[PBEsol] Hf2ReRh (P4/mmm, no. 123), keeping the Hf2MnRh lattice: density of states within about 0.2 eV of the Fermi energy = 0.297 states/eV per atom, average Fermi velocity = 4.700 10⁵ m/s, modulus of rigidity (Hill average) = 110.9 GPa, E_VRH = 293.5 GPa, elastic constant C11 = 449.4 GPa, elastic constant C12 = 201.5 GPa
[MGGAC] Mg2Y3Al (P-3m1, no. 164): density of states within about 0.2 eV of the Fermi energy = 0.701 states/eV per atom
[revTPSS] calcium nickel nitride (P4/mmm, no. 123), +1.6% axial strain in the [001] direction: density of states within about 0.2 eV of the Fermi energy = 0.531 states/eV per atom, average Fermi velocity = 4.320 10⁵ m/s
[r²SCAN+SOC] TiCu2Al (P4/mmm, no. 123): density of states within about 0.2 eV of the Fermi energy = 0.463 states/eV per atom, largest local magnetic moment (spin contribution) = 0.703 μB, maximum on-site orbital magnetic moment (absolute value) = 0.009 μB
[r²SCAN] Mn6SiGeC2 (I-42m): density of states within about 0.2 eV of the Fermi energy = 0.419 states/eV per atom, spin polarization P close to the Fermi level = -12.93 %, largest local magnetic moment (spin contribution) = 3.139 μB
[HISS] Ta3W3Mo2 (Immm, no. 71), +2.4% axial strain in the [001] direction: density of states within about 0.2 eV of the Fermi energy = 0.469 states/eV per atom, strain-induced change in total energy = 8.362 meV per atom, uniaxial tensile stress (negative in compression) = 6.505 GPa
[LDA] Ge2Ga2S5 (P-3m1, no. 164): density of states within about 0.2 eV of the Fermi energy = 0.120 states/eV per atom
[r²SCAN] La3IrNi2Pb3 (P-62m, no. 189): density of states within about 0.2 eV of the Fermi energy = 0.451 states/eV per atom
[PBEsol] FeCuSb2O6 (R3), on the lattice of FeCuBi2O6: density of states within about 0.2 eV of the Fermi energy = 0.314 states/eV per atom, spin polarization P close to the Fermi level = 18.40 %, largest local magnetic moment (spin contribution) = 3.767 μB
[WC] Mg3Sc4Al (P4/mmm, no. 123): density of states within about 0.2 eV of the Fermi energy = 0.983 states/eV per atom
[LDA] Sc4PtPd2Zn (R-3m, no. 166): density of states within about 0.2 eV of the Fermi energy = 0.804 states/eV per atom
[PBEsol] Ba2SnPbO6 (P4/mmm, no. 123): density of states within about 0.2 eV of the Fermi energy = 0.199 states/eV per atom
[PBEsol] Cr4Zn2CAs (P-3m1, no. 164): density of states within about 0.2 eV of the Fermi energy = 0.998 states/eV per atom, spin polarization P close to the Fermi level = 2.91 %, modulus of rigidity (Hill average) = 93.24 GPa, E_VRH = 237.4 GPa, elastic constant C11 = 284.8 GPa, elastic constant C12 = 93.51 GPa
[HISS] Hg2ZnS3 (P-3m1, no. 164): density of states within about 0.2 eV of the Fermi energy = 0.152 states/eV per atom
[N12] VIrCoGa (F-43m, no. 216): density of states within about 0.2 eV of the Fermi energy = 0.543 states/eV per atom, average Fermi velocity = 1.660 10⁵ m/s, spin polarization P close to the Fermi level = 95.20 %, largest local magnetic moment (spin contribution) = 1.274 μB
[r²SCAN] Ag2CuSn2 (C2/m, no. 12), keeping the Ag2CuAl2 lattice: density of states within about 0.2 eV of the Fermi energy = 0.278 states/eV per atom
[GAM] PtCu5In4 (P3m1, no. 156) (remark: doubtful): density of states within about 0.2 eV of the Fermi energy = 0.397 states/eV per atom
[PBEsol] Ag3Ni (P4/mmm, no. 123): density of states within about 0.2 eV of the Fermi energy = 0.602 states/eV per atom, average Fermi velocity = 5.009 10⁵ m/s
[PBEsol] Mn2Fe3Ni2 (I4mm, no. 107), -2% equibiaxial strain in (110) (remark: doubtful: the average over energy may be far from the value at the Fermi level itself, and can even change the other way): density of states within about 0.2 eV of the Fermi energy = 1.142 states/eV per atom
[MGGAC] ReMoPAs3 (Cm, no. 8): density of states within about 0.2 eV of the Fermi energy = 0.403 states/eV per atom
[N12] iron monosilicide (Pm-3m, no. 221), -1% axial strain in the [001] direction: density of states within about 0.2 eV of the Fermi energy = 0.386 states/eV per atom, strain-induced change in total energy = 1.474 meV per atom, uniaxial tensile stress (negative in compression) = -4.074 GPa
[SCAN] GeSbTe3 (R3m, no. 160), +4.5% equibiaxial strain in (0001): density of states within about 0.2 eV of the Fermi energy = 0.710 states/eV per atom
[PBEsol] La2MnCo3P4 (P-4m2, no. 115): density of states within about 0.2 eV of the Fermi energy = 0.564 states/eV per atom, modulus of rigidity (Hill average) = 93.51 GPa, E_VRH = 234.5 GPa, elastic constant C11 = 293.9 GPa, elastic constant C12 = 98.65 GPa, elastic constant C13 = 106.4 GPa
[PBEsol] Y2Zr2Rh3 (R-3m, no. 166), (0001) plane strained biaxially by +1%, remaining dimensions unchanged: density of states within about 0.2 eV of the Fermi energy = 0.693 states/eV per atom, strain-induced change in total energy = 2.965 meV per atom, average in-plane stress (tensile positive) = 2.340 GPa
[WC] Zr3Pd3Al2Ga (Amm2, no. 38): density of states within about 0.2 eV of the Fermi energy = 0.443 states/eV per atom
[AM05] Nb2TaV2Al (C2/m, no. 12): density of states within about 0.2 eV of the Fermi energy = 0.978 states/eV per atom
[HSE06] Cr3Mo5 (Im-3m, no. 229): density of states within about 0.2 eV of the Fermi energy = 0.288 states/eV per atom
[HSE06] TlLiIrCl6 (P312, no. 149): density of states within about 0.2 eV of the Fermi energy = 0.305 states/eV per atom
[PBEsol] Pd3Au2Ga2 (C2/m, no. 12), -1% axial strain in the [001] direction (remark: doubtful: the cells may differ in a second way, such as a distortion that only some of them made, so their differences needn't come from the stated change): density of states within about 0.2 eV of the Fermi energy = 0.351 states/eV per atom, strain-induced change in total energy = -0.856 meV per atom, uniaxial tensile stress (negative in compression) = 0.770 GPa
[MS2] Mn5Rh (P4/mmm): density of states within about 0.2 eV of the Fermi energy = 0.836 states/eV per atom, spin polarization P close to the Fermi level = -40.34 %, largest local magnetic moment (spin contribution) = 3.868 μB
[HISS] MnNi6Ga (P-6m2): density of states within about 0.2 eV of the Fermi energy = 0.328 states/eV per atom, spin polarization P close to the Fermi level = -28.91 %, largest local magnetic moment (spin contribution) = 4.203 μB
[PBEsol+SOC] Mn2NiMg3 (P4/mmm, no. 123): density of states within about 0.2 eV of the Fermi energy = 0.747 states/eV per atom, largest local magnetic moment (spin contribution) = 3.206 μB, maximum on-site orbital magnetic moment (absolute value) = 0.020 μB